Calculated properties

Fe3N8 (space group R-3m), 120° spin structure / DFT-HSE06 / net magnetization 0.00 μ_B/atom
Ag3Cu3Ga2 (space group Pmmm) / optB86b-vdW / electronic density of states near the Fermi level (within about 0.2 eV) 0.308 states/eV per atom
Mg2ZnBN3 (space group P63/mmc), (0001)-plane biaxial strain: -2.25% / DFT-r2SCAN / atomic volume 11.7 Å3/atom
Li2Y2SiS6 (space group Cc) / DFT-PBEsol / isotropic shear modulus μ (Hill approximation) 15.87 GPa / E_VRH 42.25 GPa / Hill-averaged Poisson ratio 0.331 / longitudinal sound velocity vl (polycrystalline) 4.639 km s⁻¹ / polycrystalline shear wave velocity 2.333 km s⁻¹